PBEsol run on rhombohedral La₂Rh₃Ni (R3̄m), Co atom occupying a Rh lattice site, substitution level 1/12 finished: substitution energy = 0.97 eV
mTASK run on cubic NaMgIrH₆ (F4̄3m), neutral missing H atom, calculated in a cell of 36 atoms finished: net spin moment of the cell = 1 μB, largest spin moment on one atom = 0.382 μB
evGW@r2SCAN run on monoclinic MgBeGe₂P₄ (C2) finished: onset of strong absorption (10 per μm) = 2.879 eV, reflectance at 589 nm = 28.45 %, refractive index at 589 nm = 3.286, extinction coefficient at 589 nm = 0.004, refractive index at 193 nm = 2.011, extinction coefficient at 193 nm = 2.775
PET-OMat-S (machine-learned potential) run on tetragonal Sr₂Zn₄GaSn₃ (P4̄m2), neutral interstitial B, 30-atom simulation cell, with respect to the elemental phases finished: formation energy = 2.46 eV
HSE06 run on Cs2TlAs (Amm2), (010) surface, 11.2 Å film finished: electron affinity = 1.44 eV
r2SCAN run on triclinic Tl₂Pb₂Se₃ (P1̄), In atom occupying a Pb lattice site, substitution level 1/8 finished: largest spin moment on one atom = 0.209 μB
r2SCAN run on trigonal Y₃Ag₂Al (P3̄m1), (101̄0) surface plane, 4.4 Å thin film finished: surface energy = 1.16 J/m2
HSE06+D3(BJ) run on HfSn3S7Se (Cm), Sb substituting for S (site 5 of 7), 1 in 14 finished: calculated gap between filled and empty levels = 0.000 eV